Simulation summary

transition-state theory on HSE06-D3(BJ)//r2SCAN+rVV10 run on hydroxylated wurtzite ZnO(0001), with 5.6 bridging OH per nm², reaction C3H9OSi* + H* → C3H10OSi at a full inhibitor layer of (dimethylamino)trimethylsilane (bound by SiMe3(NMe2) + H* → SiC3H9* + C2H7N; 2.8 per nm²), 1.44 nm² cell (remark: r2SCAN+rVV10 missed its lab check on layers' densities and losses; the polar slab has an unscreened field; the saddle may be that of another motion) finished: log10 of the site-normalised net rate (s⁻¹) at 150 °C, parallel reactions not considered = -14.6, log10 of the site-normalised net rate (s⁻¹) at 250 °C, parallel reactions not considered = -8.4, log10 of the site-normalised net rate (s⁻¹) at 350 °C, parallel reactions not considered = -4.1, log10 of the site-normalised net rate (s⁻¹) at 450 °C, parallel reactions not considered = -1.1
transition-state theory on rev-vdW-DF2//r2SCAN+rVV10 run on Ir (111), bare, reaction HfCl4 → HfCl3* + Cl* at a full inhibitor layer of (dimethylamino)trimethylsilane (bound by SiMe3(NMe2) → SiC5H14N* + ½ H2; 1.9 per nm²), less one molecule per cell,, 1.59 nm² cell, gas at 10 Pa (remark: not checked against measurements; the product can fall back, so it assumes a further step that takes 1 s; with estimated vibrations) finished: log10 of the site-normalised net rate (s⁻¹) at 150 °C, parallel reactions not considered = -2.9, log10 of the site-normalised net rate (s⁻¹) at 250 °C, parallel reactions not considered = -2.2, log10 of the site-normalised net rate (s⁻¹) at 350 °C, parallel reactions not considered = -1.7
transition-state theory on r2SCAN+rVV10 run on Pt (111), bare, reaction Ru(tmm)(CO)3 → C7H5O3Ru* + H* (by C-H scission; Ru(tmm)(CO)3 = tricarbonyl(trimethylenemethane)ruthenium) at a full inhibitor layer of acetic acid (bound by AcOH → C2H3O2* + ½ H2; 7.2 per nm²), 1.67 nm² cell, gas at 10 Pa (remark: not checked against measurements; a structure isn't fully relaxed; an inhibitor lifts off the surface, over an unknown barrier; from a constrained structure, not a true saddle; includes a rearrangement of the surface; other bonds change too; the final products' energy is unknown; the inhibitors move aside, over an unknown barrier; with estimated vibrations) finished: log10 of the site-normalised net rate (s⁻¹) at 150 °C, parallel reactions not considered = -42.7, log10 of the site-normalised net rate (s⁻¹) at 250 °C, parallel reactions not considered = -34.9, log10 of the site-normalised net rate (s⁻¹) at 350 °C, parallel reactions not considered = -29.6
transition-state theory on optB88-vdW//r2SCAN+rVV10 run on a-Si3N4 surface bearing 4.3 NH2 groups and 4.3 NH groups per nm², reaction CCTBA → Co2(CO)5(C6H10)* + CO (CCTBA = dicobalt hexacarbonyl tert-butylacetylene), 1.16 nm² cell, gas at 10 Pa (remark: r2SCAN+rVV10 missed its lab check on sticking probabilities; a lower, reacted state exists; its edge-sharing tetrahedra may be unusually reactive; one patch of a glass that a learned potential made; the adsorbed and transition states count from slightly different forms of the surface; the reference surface relaxed to a lower form; the slab has a lower form) finished: log10 of the site-normalised net rate (s⁻¹) at 150 °C, parallel reactions not considered = -2.6, log10 of the site-normalised net rate (s⁻¹) at 250 °C, parallel reactions not considered = -2.1, log10 of the site-normalised net rate (s⁻¹) at 350 °C, parallel reactions not considered = -1.8, log10 of the site-normalised net rate (s⁻¹) at 450 °C, parallel reactions not considered = -1.6
transition-state theory on rev-vdW-DF2//r2SCAN+rVV10 run on pristine cubic TaN(100), distorted, reaction [C6H6N]* + Hf(NMe2)4 → NMe2* + [C6H6N]Hf(NMe2)3* (Hf(NMe2)4 = tetrakis(dimethylamido)hafnium) at a full inhibitor layer of aniline (bound by aniline → C6H6N* + ½ H2; 3.9 per nm²), less one molecule per cell,, 1.54 nm² cell, gas at 10 Pa (remark: not checked against measurements; an upper limit; from a constrained structure, not a true saddle; its electronic state is in doubt; the final products' energy is unknown; the ideal slab's distortion is peculiar to this cell; the true top may be higher; with estimated vibrations) finished: log10 of the site-normalised net rate (s⁻¹) at 150 °C, parallel reactions not considered = -33.2, log10 of the site-normalised net rate (s⁻¹) at 250 °C, parallel reactions not considered = -28.6, log10 of the site-normalised net rate (s⁻¹) at 350 °C, parallel reactions not considered = -25.3
transition-state theory on optB88-vdW//r2SCAN+rVV10 run on clean, unfunctionalized surface of amorphous HfO2, reaction HfCp(NMe2)3 → Hf(C5H5)(NMe2)2* + NMe2* (HfCp(NMe2)3 = (cyclopentadienyl)tris(dimethylamido)hafnium), 1.19 nm² cell, gas at 10 Pa (remark: r2SCAN+rVV10 missed its lab check on sticking probabilities; crowded by its periodic images; one patch of a glass that a learned potential made) finished: log10 of the site-normalised net rate (s⁻¹) at 150 °C, parallel reactions not considered = 4.1, log10 of the site-normalised net rate (s⁻¹) at 250 °C, parallel reactions not considered = 4.1, log10 of the site-normalised net rate (s⁻¹) at 350 °C, parallel reactions not considered = 4.0, log10 of the site-normalised net rate (s⁻¹) at 450 °C, parallel reactions not considered = 4.0
transition-state theory on r2SCAN+rVV10 run on amorphous MoO3 with an OH density of 4.1 nm⁻², as a model of native Mo oxide, reaction O-H* + Ru(EtCp)2 → O-Ru(EtCp)* + EtCpH (Ru(EtCp)2 = bis(ethylcyclopentadienyl)ruthenium) at a full inhibitor layer of aniline (bound by aniline + OH* → C6H6N* + H2O; 2.7 per nm²), less one molecule per cell,, 1.46 nm² cell, gas at 10 Pa (remark: not checked against measurements; an unconfirmed saddle; one patch of a glass that a learned potential made; with estimated vibrations) finished: log10 of the site-normalised net rate (s⁻¹) at 150 °C, parallel reactions not considered = -10.2, log10 of the site-normalised net rate (s⁻¹) at 250 °C, parallel reactions not considered = -7.3, log10 of the site-normalised net rate (s⁻¹) at 350 °C, parallel reactions not considered = -5.4
transition-state theory on r2SCAN+rVV10 run on NiSi(010) without adsorbates, in the Pnma convention that takes b as the shortest axis, reaction MoCl5 → MoCl4* + Cl* at a full inhibitor layer of butanethiol (bound by BuSH → C4H9S* + H*; 4.4 per nm²), 1.13 nm² cell, gas at 10 Pa (remark: not checked against measurements; each molecule is taken to wait as the bound ion; other bonds change too; the adsorbed precursor is ionized, so this holds only at about one per cell; the product can fall back, so it assumes a further step that takes 1 s; the slab has a lower form; with estimated vibrations) finished: log10 of the site-normalised net rate (s⁻¹) at 250 °C, parallel reactions not considered = -8.2, log10 of the site-normalised net rate (s⁻¹) at 400 °C, parallel reactions not considered = -7.9, log10 of the site-normalised net rate (s⁻¹) at 550 °C, parallel reactions not considered = -8.9